DFT results

According to r2SCAN meta-GGA, the (22$\bar{4}$5) symmetric tilt boundary about the [1$\bar{1}$00] axis in hexagonal close-packed Hf (remark: not checked against measurements) has a work of cleaving the perfect crystal on the boundary's planes of 4.35 J/m².
According to PBEsol with a finer k-mesh on r2SCAN+rVV10 geometries, a slab of Pca2_1 ZrO$_{2}$(111) in contact on both sides with the Si face of short-circuited NiSi$_{2}$(111) electrodes (film thickness 6 cation planes, fluorite-structured NiSi$_{2}$ strained in-plane to match the film, atomically sharp interfaces, single-domain state, P measured from cubic fluorite) (remark: the same calculation in r2SCAN+rVV10 missed its lab check; the electrode is strained by up to 5.6%; includes any change in the interface's bonding) has a change in the electron barrier on polarization switching (pointing away from the electrode minus toward it) of -0.32 eV.
At the transition-state theory on HSE06-D3(BJ)//r2SCAN+rVV10 level, the reaction AsH2C(CH3)3(g) → AsHC(CH3)3* + H* (dissociative adsorption) at neighbouring atoms of two dimers in one row (bare Ge and bare Ge) on clean Si(001)-2×1 (2.36 nm² cell) (remark: r2SCAN+rVV10 missed its lab check on barriers; the path was followed in a higher electronic state) shows a log10 of the rate constant of crossing the barrier in s⁻¹ (from the adsorbed state, 400 °C) of 8.0, a log10 of the rate constant of crossing the barrier in s⁻¹ (from the adsorbed state, 600 °C) of 9.1, a log10 of the rate constant of crossing the barrier in s⁻¹ (from the adsorbed state, 800 °C) of 9.8 and a log10 of the rate constant of crossing the barrier in s⁻¹ (from the adsorbed state, 1000 °C) of 10.3.
At the HSE06 hybrid DFT level, Lu2MgGe2 (P4/mbm) (r2SCAN structure) shows a product ρλ of resistivity and mean free path (constant mean free path, along a) of 43.6 ×10⁻¹⁶ Ω m², a product ρλ of resistivity and mean free path (constant mean free path, along c) of 22.3 ×10⁻¹⁶ Ω m² and a product ρλ of resistivity and mean free path (constant mean free path, from the conductivity's mean over directions) of 33.1 ×10⁻¹⁶ Ω m².
According to harmonic transition-state theory on rev-vdW-DF2, Al(CH$_{3}$)BrCl* → AlBrCl* + CH$_{3}$* on Al/Sc-terminated Al$_{3}$Sc(111) (remark: this method missed its lab check on barriers) has a log10 of the forward rate constant in s⁻¹ (200 °C) of 2.9, a log10 of the forward rate constant in s⁻¹ (300 °C) of 4.5, a log10 of the forward rate constant in s⁻¹ (400 °C) of 5.6, a log10 of the backward rate constant in s⁻¹ (300 °C, per site at unit coverages) of 7.8 and a log10 of the reaction probability per collision from the gas (300 °C) of 0.0.
According to ωB97M-V/SMD//B3LYP-D4 with 12 explicit outer waters plus a DLPNO-CCSD(T) correction found without them, the aqueous complexation reaction [In(H$_{2}$O)$_{6}$]3+ + C$_{2}$H$_{3}$N = [In(C$_{2}$H$_{3}$N)(H$_{2}$O)$_{5}$]3+ + H$_{2}$O (ligand, in any protonation state: acetonitrile) (remark: the same calculation in ωB97M-V/SMD missed its lab check; the method's mean absolute error on like measurements is 2.3 log units) has a log10 of the binding constant at 25 °C of -1.7.
At the scalar-relativistic r2SCAN level, an isolated neutral Cr–Au atom pair (in the lowest electronic state located) shows a highest occupied orbital energy (1.3 Å apart) of -3.96 eV, a highest occupied orbital energy (1.4 Å apart) of -3.59 eV, a highest occupied orbital energy (1.5 Å apart) of -3.85 eV, a highest occupied orbital energy (1.6 Å apart) of -4.06 eV, a highest occupied orbital energy (1.8 Å apart) of -4.25 eV and a highest occupied orbital energy (2 Å apart) of -4.38 eV.
At the RPBE//rev-vdW-DF2 level, Ru(C$_{2}$H$_{5}$)(CO)$_{2}$ adsorbed on the Ru(10$\bar{1}$5) surface (remark: the same calculation in rev-vdW-DF2 missed its lab check) shows a formation energy (against Ru(s), CH4(g), H2O(g) and H2(g)) of 4.31 eV.
At the HSE06 on r2SCAN geometries level, an O atom (bonded to 1 In and 2 Ga at 1.83 to 2.38 Å) in amorphous InGaZnO4 (cooled at 270 K/ps) (defect-free, quenched sample 6) (remark: such values missed their lab check; a learned potential made the glass) shows a quadrupole coupling C_Q of ¹⁷O of 6.01 MHz.
According to DFT (PBEsol), the band of the antisymmetric C-H stretch of CH2 bonded to two C (mixed with the antisymmetric C-H stretch of CH3 bonded to C; one mode per cell) at the reacting site after the step O-H* + Si(nPr)(OMe)3 → O-Si(nPr)(OMe)2* + MeOH on α-cristobalite SiO$_{2}$(101) surface with 4.9 single silanol groups per nm² (cell area 1.6 nm²) (remark: the product may have lower forms) has a mean length of the stretching bonds of 1.105 Å.
At the CCSD(T)//ωB97X-D3(BJ) level, the removal of NH$_{3}$ from gaseous TiCl$_{3}$(NH$_{3}$) to leave TiCl$_{3}$ (remark: not checked against measurements; some of this molecule's thresholds have a large triples correction) shows a bond dissociation energy at 0 K of 1.30 eV.
At the rev-vdW-DF2 level, substitutional defect Au_Mo in an unsupported 2H-MoTe$_{2}$ sheet one monolayer thick (remark: such values missed their lab check) shows a transition level above valence band (0/-1) of 0.85 eV, a transition level below conduction band (0/-1) of 0.25 eV, a transition level relative to the vacuum level (0/-1) of -4.23 eV, a transition level above valence band (-1/-2) of 1.36 eV, a transition level below conduction band (-1/-2) of -0.25 eV and a transition level relative to the vacuum level (-1/-2) of -3.72 eV.
At the ωB97M-V//ωB97X-D3(BJ) level, the gas-phase ligand exchange Mo(N(CH3)2)4 + SiH2Cl2 → Mo(N(CH3)2)3Cl + SiH2ClN(CH3)2 shows a Eckart tunneling factor at the highest transition state (100 °C) of 1, a Eckart tunneling factor at the highest transition state (200 °C) of 1, a Eckart tunneling factor at the highest transition state (300 °C) of 1 and a Eckart tunneling factor at the highest transition state (400 °C) of 1.
At the ωB97M-V//ωB97X-D3(BJ) level, the gas-phase DEA channel Zr(NCO)$_{4}$ + e⁻ → Zr(NCO)$_{3}$⁻ + NCO (remark: not checked against measurements; a ground state's spin is unsure) shows a thermochemical threshold energy at 0 K of 3.58 eV.
According to r2SCAN+rVV10//rev-vdW-DF2, CH$_{3}$C(O)CHC(CH$_{2}$)O adsorbed on Si-terminated PtSi(011) (axes b < a < c) (remark: the same calculation in rev-vdW-DF2 missed its lab check) has a formation energy (against CH4(g), H2O(g) and H2(g)) of 3.70 eV.
According to r2SCAN meta-GGA, an In atom (bonded to 6 O; 2.69 Å from the defect) at interstitial H (charge -1; as a hydroxyl; nearest metals Zn at 2.3 Å, In at 2.6 Å, In at 2.7 Å, In at 3.0 Å and In at 3.0 Å) in a-In–Ga–Zn–O with cation ratio In:Ga:Zn = 2:1:1 (remark: not checked against measurements; a learned potential made the glass; it may ionize in a larger cell; metals trap two of the electrons, and in HSE06 such forms are almost never as stable as charge +1; without the cell's charged background, about 0.2 eV higher per unit of positive charge; with the core hole its sign may differ) has an initial-state In 1s binding-energy shift (relative to its element's mean in the defect-free film) of 0.09 eV and an initial-state In 1s binding-energy shift (relative to the same atom without the defect) of -0.05 eV.
At the ωB97M-V//ωB97X-D3(BJ) level, the gas-phase dissociation W(OMe)2⁺ → W(OMe) + OCH3⁺ (rearranged) (remark: not checked against measurements; a ground state's spin is unsure) shows a dissociation energy at 0 K of 5.58 eV.
At the ωB97M-V//PBE0-D3(BJ) level, the gas-phase reaction Al(CH2tBu)Cl2 → AlCl2 + CH2tBu (remark: not checked against measurements) shows a bond dissociation enthalpy at 298 K of 346.3 kJ/mol, a Gibbs energy of reaction at 298 K and 1 bar of 290 kJ/mol, a Gibbs energy of reaction at 500 K and 1 bar of 250 kJ/mol and a Gibbs energy of reaction at 700 K and 1 bar of 209 kJ/mol.
According to scalar-relativistic MP2, an isolated neutral He–Cl atom pair (energies in the center-of-mass system, classical scattering by the repulsive branch of the lowest state identified) (remark: not checked against measurements) has a momentum-transfer cross section (at 100 eV) of 1.12 Å², a momentum-transfer cross section (at 300 eV) of 0.536 Å², a momentum-transfer cross section (at 1000 eV) of 0.178 Å² and a momentum-transfer cross section (at 3000 eV) of 0.0514 Å².
At the B3LYP-D4/C-PCM level, the transition state in the aqueous oxidation of the Si-Si bond of SiH-Si at a corner of a ten-atom cage cut from silicon and capped with H, as on a (111) face (a cluster model of silicon) by H2O2 (3 further explicit waters, etchant at 1 mol/L, one-step oxidation; at this point: 2 Si-O bonds form, Si-Si breaks and O-O breaks) shows a Si-Si distance (bond to the leaving group) of 2.424 Å, a magnitude of the imaginary frequency of 328 cm-1, a Si-O distance (forming bond) of 2.623 Å and an angle between the forming bond and the bond to the leaving group of 44 degrees.
According to r2SCAN-D4//ωB97X-D3(BJ), the gas-phase dissociation TaCl2Br3 → TaClBr3 + Cl (remark: not checked against measurements) has a bond dissociation energy at 0 K of 3.69 eV.
At the r2SCAN+rVV10 level, a van der Waals stack of 5 MoS$_{2}$ sheets in the order AbA, BaB, AcA, CbC, BcB (stacking notation starts at the bottom, capitals mark anions) (remark: not checked against measurements) shows an interlayer binding energy (per interface) of 22.25 meV/Å², an electrostatic potential step (vacuum above minus below) of -113.5 mV and an out-of-plane 2D polarization (positive upward) of -1.005 pC/m.
According to transition-state theory on r2SCAN+rVV10, the reaction [C5H9O2]* + HfCp(NMe2)3 → NMe2* + [C5H9O2]Hf(C5H5)(NMe2)2* (HfCp(NMe2)3 = (cyclopentadienyl)tris(dimethylamido)hafnium) at a full inhibitor layer of pivalic acid (bound by tBuCOOH + OH* → C5H9O2* + H2O; 3.3 per nm²), less one molecule per cell, on amorphous HfO$_{2}$ surface bearing 6.7 OH groups per nm² (1.19 nm² surface unit cell, gas-phase pressure of 10 Pa) (remark: not checked against measurements; a product has no bond to the surface, and might desorb; an unconfirmed saddle; one patch of a glass that a learned potential made; with estimated vibrations) has a log10 of the reverse rate constant in s⁻¹ (250 °C) of -4.0.
According to r2SCAN with semicore states, an O atom (bonded to 2 In, 1 Ga and 1 Zn at 1.92 to 2.30 Å) in a-In–Ga–Zn–O with cation ratio In:Ga:Zn = 4:2:3 (pristine structure from quench run 4) (remark: such values missed their lab check; a learned potential made the glass) has a quadrupole coupling C_Q of ¹⁷O of 1.94 MHz.